First-principles data

crystal  symmetry  theory  remark  threshold energy for direct absorption of 1 per micrometer [eV]  computed absorption onset relative to the band gap [eV]  threshold energy for direct absorption of 10 per micrometer [eV]  coefficient of direct absorption for 589 nm light [per μm]  maximum theoretical PV efficiency for a 0.5-micrometer-thick absorber (direct absorption only) [%]
tetragonal RbRhF4  I4/mcm, No. 140  r2SCAN shifted to the HSE06 gap  -  3.55  0.79  3.57  0.00  0.9
C9H16B9CoP2  P-1  r2SCAN+rVV10 shifted to the HSE06 gap  -  3.24  0.39  3.48  0.00  3.8
trigonal Sm2O2(CN2)  P-3m1, No. 164  r2SCAN shifted to the HSE06 gap  4f levels left out  5.58  0.53  5.97  0.00  0.0
KClF4  I4/mcm  r2SCAN shifted to the HSE06 gap  -  6.35  0.84  6.49  0.00  0.0